Simulation summary

W on Ga's site with added H near the interface of amorphous SiO2 on amorphous InGaZnO4, 6.1 Å into the amorphous InGaZnO4 from interface 1 by HISS (remark: one site in one model; shallow levels aren't counted; the passivant doesn't stay bonded at the defect; includes a wider rearrangement of the stack) → stable charge with the Fermi level at the VBM of amorphous InGaZnO4 4 e, stable charge with the Fermi level at the CBM of amorphous InGaZnO4 2 e
defect complex of an oxygen vacancy and an added sulfur atom near the a-Al2O3/a-InGaZnO4 heterointerface, within non-crystalline InGaZnO4, 0.2 Å from interface no. 1 by TASK (remark: one site in one model; shallow levels aren't counted; includes a wider rearrangement of the stack) → stable charge with the Fermi level at the VBM of amorphous InGaZnO4 4 e, stable charge with the Fermi level at the CBM of amorphous InGaZnO4 0.00 e